[r2SCAN+U] CoAsO₄ [Pmn2₁]: magnetization M = 0.00 μB per atom